Calculated properties

zirconium digermanide (space group P6222, no. 180)
functional: MS1
near-Fermi-level density of states (DOS, window half-width ≈ 0.2 eV): 0.393 states/eV per atom

Mn2Fe4SiGe (space group P4/mmm, no. 123)
functional: GGA-PBEsol
near-Fermi-level density of states (DOS, window half-width ≈ 0.2 eV): 0.964 states/eV per atom
spin polarisation in the vicinity of the Fermi level: 96.68 %
Voigt–Reuss–Hill shear modulus: 75.41 GPa
modulus of elasticity (Hill average): 205.8 GPa
c11: 436.4 GPa
c12: 82.43 GPa